crystal  case  functional  minimum Si–Br distance between central atom and ligand [Å]  longest Si(center)–Br(ligand) distance [Å]  minimum bond angle θ(Br–Si–Br) [degrees]  max. bond angle Br-Si-Br [degrees]
gaseous SiBr4⁻  doublet, anion of: silicon tetrabromide  ωB97X-D3(BJ)  2.274  2.427  99  152